Computed values

According to LAK on r2SCAN geometries, an O atom (bonded to 3 In; to 2 In and 1 Ga without the defect; 3.07 Å from the defect) at interstitial H (charge -1; as a hydroxyl; nearest metals Ga at 2.3 Å, Ga at 2.5 Å, In at 2.5 Å, In at 3.2 Å and In at 3.2 Å) in amorphous In-Ga oxide (In:Ga = 1:1) (remark: such values missed their lab check; a learned potential made the glass; metals trap two of the electrons, and in HSE06 such forms are almost never as stable as charge +1; includes a lasting rearrangement of the glass) has a C_Q (e²qQ/h) of ¹⁷O of 2.16 MHz.
At the LAK on r2SCAN geometries level, an O atom (bonded to 2 In, 1 Ga and 1 Zn; 3.82 Å from the defect) at an O vacancy (charge +2; the missing O was bonded to 1 In, 1 Ga and 1 Zn; nearest metals Zn at 1.8 Å, In at 2.3 Å, Ga at 2.5 Å, Ga at 3.5 Å and In at 4.0 Å) in InGaZnO₄ (amorphous, low density, 5.24 g/cm³) (remark: such values missed their lab check; a learned potential made the glass; includes a lasting rearrangement of the glass; the sign means little, as η is near 1) shows a C_Q (e²qQ/h) of ¹⁷O of -1.80 MHz.
At the r2SCAN level, an O atom (bonded to 3 In; 3.57 Å from the defect) at an O vacancy holding two H (charge +2; as one H on metal and a hydroxyl; the missing O was bonded to 4 In; nearest metals In at 1.9 Å, In at 2.0 Å, In at 2.4 Å, In at 2.6 Å and In at 3.3 Å) in a-InZnO (In:Zn = 2:1) (remark: such values missed their lab check; a learned potential made the glass; includes a lasting rearrangement of the glass) shows a C_Q (e²qQ/h) of ¹⁷O of 4.36 MHz and a η_Q of 0.21.
At the r2SCAN level, an O atom (bonded to 4 In; 3.05 Å from the defect) at an O vacancy (charge +2; the missing O was bonded to 1 In and 3 Ga; nearest metals Ga at 1.8 Å, Ga at 2.3 Å, In at 2.8 Å, Ga at 3.2 Å and Ga at 3.5 Å) in a-InGaO (In:Ga = 1:2) (remark: such values missed their lab check; a learned potential made the glass) shows a C_Q (e²qQ/h) of ¹⁷O of 4.12 MHz and a η_Q of 0.07.
According to HSE06 on r2SCAN geometries, an O atom (bonded to 3 In and 1 Ga at 2.03 to 2.18 Å) in a-InGaO (In:Ga = 2:1) (non-defective cell, melt-quench realization 5) (remark: such values missed their lab check; a learned potential made the glass) has a C_Q (e²qQ/h) of ¹⁷O of -2.12 MHz.
According to r2SCAN, an O atom (bonded to 2 Ga and 1 Zn; 2.85 Å from the defect) at an O vacancy with one H 3.1 Å away (charge -1; as H on metal; the missing O was bonded to 3 Ga; the metals nearest to the vacant site are Ga at 1.6 Å, Ga at 2.3 Å, Ga at 2.6 Å, Ga at 3.0 Å and Zn at 3.2 Å) in a-InGaZnO (In:Ga:Zn = 1:4:1) (remark: such values missed their lab check; a learned potential made the glass; it may ionize in a larger cell; metals trap two of the electrons, and in HSE06 such forms are almost never as stable as charge +1; includes a lasting rearrangement of the glass) has a C_Q (e²qQ/h) of ¹⁷O of 5.87 MHz and a η_Q of 0.15.
According to r2SCAN, an O atom (bonded to 2 In and 1 Ga at 1.82 to 2.36 Å) in a-InGaZnO (In:Ga:Zn = 3:2:1) (non-defective cell, melt-quench realization 7) (remark: such values missed their lab check; a learned potential made the glass) has a C_Q (e²qQ/h) of ¹⁷O of 5.93 MHz and a η_Q of 0.65.
At the LAK on r2SCAN geometries level, an O atom (of a hydroxyl; neighbours Zn at 1.93 Å (which has 4 O), Zn at 2.00 Å (5 O); H at 0.962 Å; 0.96 Å from the defect) at interstitial H (charge -1; as a hydroxyl; nearest metals Zn at 2.4 Å, Zn at 2.5 Å, In at 2.9 Å, Zn at 3.0 Å and In at 3.1 Å) in a-InZnO (In:Zn = 1:2) (remark: such values missed their lab check; a learned potential made the glass; it may ionize in a larger cell; metals trap two of the electrons, and in HSE06 such forms are almost never as stable as charge +1; includes a lasting rearrangement of the glass) shows a C_Q (e²qQ/h) of ¹⁷O of -7.83 MHz and a η_Q of 0.23.
According to HSE06 on r2SCAN geometries, an O atom (bonded to 1 Ga and 3 Zn at 1.85 to 2.12 Å) in a-GaZnO (Ga:Zn = 1:1) (non-defective cell, melt-quench realization 8) (remark: such values missed their lab check; a learned potential made the glass; the sign means little, as η is near 1) has a C_Q (e²qQ/h) of ¹⁷O of 2.57 MHz.
According to HSE06 on r2SCAN geometries, an O atom (bonded to 3 In and 1 Zn at 2.11 to 2.21 Å) in a-InGaZnO (In:Ga:Zn = 4:1:1) (non-defective cell, melt-quench realization 7) (remark: such values missed their lab check; a learned potential made the glass) has a C_Q (e²qQ/h) of ¹⁷O of 2.76 MHz.
According to LAK on r2SCAN geometries, an O atom (bonded to 3 Ga; 3.17 Å from the defect) at an O vacancy (charge 0; the missing O was bonded to 1 In and 2 Ga; nearest metals Ga at 1.3 Å, Ga at 1.4 Å, In at 2.6 Å, Ga at 3.3 Å and In at 3.7 Å) in a-InGaO (In:Ga = 1:5) (remark: such values missed their lab check; a learned potential made the glass) has a C_Q (e²qQ/h) of ¹⁷O of 2.79 MHz.
According to r2SCAN, an O atom (bonded to 2 In and 1 Zn at 1.89 to 2.13 Å) in amorphous In-Ga-Zn oxide (In:Ga:Zn = 1:1:2) (defect-free, quenched sample 8) (remark: such values missed their lab check; a learned potential made the glass) has a C_Q (e²qQ/h) of ¹⁷O of 3.85 MHz and a η_Q of 0.71.